Computed values

We ran PBEsol on orthorhombic CuNi3 in Cmmm, no. 65 and found that its formation energy per atom is 0.03 eV per atom.
We ran BLYP on orthorhombic Pd3Pt3Si2 in Pmmm, no. 47 and found that its formation energy per atom is -0.27 eV per atom.
When rhombohedral Li2NbS6Ta in R3, no. 146 is calculated with MACE-MPA-0 (machine-learned potential), the formation energy per atom is -1.00 eV per atom.
When hexagonal LaNaNi4Si2 in P-6m2, no. 187 is calculated with LDA (remark: doubtful: it includes the strain energy of another functional's geometry), the formation energy per atom is -0.43 eV per atom.